DFT results

crystal	space group	case	theory	remark	density of electronic states g(E) within roughly 0.4 eV on either side of the Fermi level [states/eV per atom]
tetragonal NbPd2Al	P4/mmm, #123	Ge_{Al}, sublattice concentration 1/8	DFT-PBEsol	doubtful: the average over energy may be far from the value at the Fermi level itself, and can even change the other way	0.620
Zr5RhZn4	P4/mmm	neutral B interstitial, 40-atom cell	BEEF-vdW	-	0.570
monoclinic In2BiO5	C2/c, #15	-	HSEsol+SOC	doubtful: the cell's symmetry or starting geometry may have kept it from a lower structure	0.199
Sn2Si6C7Ge	Cm	neutral Ge-on-Sn antisite (site 1 of 2), 32-atom cell	DFT-HSE06	-	0.042